r2SCAN meta-GGA predicts that Mg$_2$BN$_2$Br [C2/c] (pressure: 4 GPa) (remark: without LO-TO splitting) has a top optical phonon of 1801 cm-1.
DFT (PBEsol) gives CsKOsO4 [I-4] a mean electron mass of 3.25 m_e.